DFT results

When monoclinic Tl5SbSe4 (space group No. 12) is calculated with r²SCAN+rVV10, the number of 6s electrons per thallium atom in filled states is 1.7, the occupied Tl 6s band center relative to the valence band maximum is -5.24 eV, the number of 6p electrons per thallium atom in filled states is 1.2, the number of 5s electrons per antimony atom in filled states is 1.9, the occupied Sb 5s band center relative to the valence band maximum is -8.20 eV and the number of 5p electrons per antimony atom in filled states is 2.4.
When rhombohedral GaInIrSr (space group No. 160) is calculated with r²SCAN, the number of 5d electrons per iridium atom in filled states is 8.3, the occupied Ir 5d band centre relative to EF is -2.30 eV, the number of 5s electrons per indium atom in filled states is 1.3, the occupied In 5s band centre relative to EF is -5.45 eV, the number of 5p electrons per indium atom in filled states is 2.2 and the occupied In 5p band centre relative to EF is -2.68 eV.
We ran r²SCAN on orthorhombic Ga3Pd (space group No. 63) and found that its number of 4d electrons per palladium atom in filled states is 9.2, its occupied Pd 4d band centre relative to EF is -4.17 eV, its number of 4s electrons per gallium atom in filled states is 1.1, its occupied Ga 4s band centre relative to EF is -6.19 eV, its number of 4p electrons per gallium atom in filled states is 1.9 and its occupied Ga 4p band centre relative to EF is -4.09 eV.
We ran r²SCAN+rVV10 on orthorhombic InCuBi2Se5 (space group No. 36) and found that its number of 6s electrons per bismuth atom in filled states is 1.9, its occupied Bi 6s band center relative to the valence band maximum is -11.14 eV, its number of 6p electrons per bismuth atom in filled states is 2.3, its number of 3d electrons per copper atom in filled states is 9.7, its occupied Cu 3d band center relative to the valence band maximum is -2.00 eV and its number of 5s electrons per indium atom in filled states is 1.0.
When orthorhombic NiCs2Sb2 (space group No. 63) is calculated with r²SCAN+rVV10, the number of 5p electrons per antimony atom in filled states is 3.9 and the occupied Sb 5p band center relative to the valence band maximum is -2.17 eV.
When trigonal Au2PdTe6 (space group No. 162) is calculated with r²SCAN+rVV10, the number of 5p electrons per tellurium atom in filled states is 4.1 and the occupied Te 5p band centre relative to EF is -3.50 eV.
When monoclinic InCuBa4S6 (space group No. 14) is calculated with r²SCAN+rVV10, the number of 5p electrons per barium atom in filled states is 6.0, the occupied Ba 5p band center relative to the valence band maximum is -12.68 eV, the number of 3d electrons per copper atom in filled states is 9.8, the occupied Cu 3d band center relative to the valence band maximum is -1.45 eV, the number of 5s electrons per indium atom in filled states is 1.0 and the occupied In 5s band center relative to the valence band maximum is -7.29 eV.
We ran r²SCAN+rVV10 on triclinic C32H30Fe2N4O2 (space group No. 2) and found that its number of 2p electrons per carbon atom in filled states is 2.8, its occupied C 2p band center relative to the valence band maximum is -5.50 eV, its number of 2p electrons per oxygen atom in filled states is 4.6 and its occupied O 2p band center relative to the valence band maximum is -4.30 eV.
We ran r²SCAN on tetragonal AuLaH (space group No. 129) and found that its number of 5d electrons per lanthanum atom in filled states is 2.1, its occupied La 5d band centre relative to EF is -3.03 eV, its number of 4f electrons per lanthanum atom in filled states is 0.2, its occupied La 4f band centre relative to EF is -2.96 eV, its number of 5d electrons per gold atom in filled states is 9.6 and its occupied Au 5d band centre relative to EF is -4.64 eV.
When rhombohedral Ac3LaCs4S8 (space group No. 166) is calculated with r²SCAN+rVV10, the number of 5p electrons per cesium atom in filled states is 5.9, the occupied Cs 5p band center relative to the valence band maximum is -7.44 eV, the number of 5d electrons per lanthanum atom in filled states is 1.7, the number of 4f electrons per lanthanum atom in filled states is 0.2, the occupied La 4f band center relative to the valence band maximum is -0.42 eV and the number of 6d electrons per actinium atom in filled states is 1.7.
When hexagonal Co6YbGe6 (space group No. 191) is calculated with r²SCAN, the number of 4s electrons per germanium atom in filled states is 1.4, the occupied Ge 4s band centre relative to EF is -9.34 eV, the number of 4p electrons per germanium atom in filled states is 2.8 and the occupied Ge 4p band centre relative to EF is -4.20 eV.
We ran r²SCAN+rVV10 on rhombohedral rhenium trichloride (ReCl3) (space group No. 166) and found that its number of 5d electrons per rhenium atom in filled states is 5.3, its occupied Re 5d band center relative to the valence band maximum is -3.68 eV, its number of 3p electrons per chlorine atom in filled states is 5.3 and its occupied Cl 3p band center relative to the valence band maximum is -3.54 eV.
We ran r²SCAN on monoclinic SnCuYSe3 (space group No. 11) and found that its number of 4d electrons per yttrium atom in filled states is 1.9, its number of 3d electrons per copper atom in filled states is 9.7, its occupied Cu 3d band center relative to the valence band maximum is -1.86 eV, its number of 5s electrons per tin atom in filled states is 1.9, its occupied Sn 5s band center relative to the valence band maximum is -5.74 eV and its number of 5p electrons per tin atom in filled states is 1.6.
We ran r²SCAN+rVV10 on triclinic C26H30Cu2N4O10 (space group No. 2) and found that its number of 2p electrons per nitrogen atom in filled states is 3.6, its occupied N 2p band center relative to the valence band maximum is -5.17 eV, its number of 1s electrons per hydrogen atom in filled states is 0.7, its occupied H 1s band center relative to the valence band maximum is -5.63 eV, its number of 3d electrons per copper atom in filled states is 9.2 and its occupied Cu 3d band center relative to the valence band maximum is -2.19 eV.
When orthorhombic Al5Mn6Ti (space group No. 71) is calculated with r²SCAN, the number of 3d electrons per titanium atom in filled states is 3.0, the occupied Ti 3d band centre relative to EF is -1.82 eV, the number of 3d electrons per manganese atom in filled states is 5.8, the occupied Mn 3d band centre relative to EF is -2.87 eV, the number of 3p electrons per aluminum atom in filled states is 2.6 and the occupied Al 3p band centre relative to EF is -3.74 eV.
We ran r²SCAN on tetragonal Al2IrCo (space group No. 123) and found that its number of 3d electrons per cobalt atom in filled states is 8.0, its occupied Co 3d band centre relative to EF is -2.00 eV, its number of 5d electrons per iridium atom in filled states is 8.2, its occupied Ir 5d band centre relative to EF is -3.83 eV, its number of 3p electrons per aluminum atom in filled states is 2.2 and its occupied Al 3p band centre relative to EF is -4.80 eV.